rhombohedral Ag$_3$Cu$_2$Al$_3$ (R3m); EAM (force field); G$_H$: 34.45 GPa; isotropic Young's modulus in the Voigt–Reuss–Hill (VRH) scheme: 93.26 GPa; elastic stiffness constant C$_{11}$: 162.3 GPa; elastic stiffness constant C$_{12}$: 84.97 GPa; elastic stiffness constant C$_{13}$: 74.90 GPa; elastic stiffness constant C$_{33}$: 161.2 GPa
triclinic MgZn$_3$Bi$_2$Sb$_2$N$_8$ (P1); PBEsol; average electron effective mass: 0.70 m_0
half-Heusler TiPtGe, substitutional Ta on the Ti site, 1 in every 8 substituted; LDA; ΔE$_{sub}$: 1.77 eV
trigonal IrCo$_4$Ag$_3$ (P3m1); r²SCAN+rVV10 (remark: doubtful: it includes the strain energy of another functional's geometry); ΔE$_f$: 0.19 eV per atom
HfZrMn2Rh2Ge2 (P-4m2); SevenNet-l3i5 (machine-learned potential); enthalpy of mixing ΔH$_{mix}$ from the F-43m end members ZrMnRhGe and HfMnRhGe: -1.463 meV per atom
triclinic Hf$_4$Zr$_2$S$_3$ (P-1); r²SCAN+D3(BJ); ΔE$_f$: -1.25 eV per atom
rhombohedral Ba$_3$NiO$_4$ (R-3c); HISS; calculated maximum gap around the Fermi energy: 4.460 eV; calculated energy of the lowest unoccupied state relative to the highest occupied state: 4.460 eV; maximum local spin moment: 1.555 μB
monoclinic CaPd$_6$Cu$_6$ (C2/m), neutral Cu vacancy (site 1 of 2), supercell size: 26 atoms; HISS (remark: doubtful: the average over energy may be far from the value at the Fermi level itself, and can even change the other way); average DOS within approximately ±0.4 eV of the Fermi level: 0.198 states/eV per atom